Mg4La2PtCd [Amm2] | HSE06 | formation enthalpy: -0.5 eV per atom
InBiSb2S3Te3 [Cm], Cm ordered phase, 67% dissimilar pairs | LDA (remark: doubtful: it includes the strain energy of another functional's geometry) | energy per atom referenced to the Pm atomic arrangement: -1.107 meV/atom
C4H10S [P1] | optB88-vdW | electron effective mass m*: 1.04 m_0
La2C2N4ClF [Pm] | HSE06 | formation enthalpy: -1.6 eV per atom
SrNi2Sb2 [I4/mmm] | r2SCAN+SOC | computed band gap: 0.0 eV
chalcopyrite AuInSe2 | PBEsol | formation enthalpy: -0.3 eV per atom
Co3Ir [Immm] | TM | total magnetic moment per atom: 1.6 μB per atom
CdCr2Si2O8 [P-3c1] | r2SCAN | largest local spin magnetic moment μ_spin: 2.800 Bohr magnetons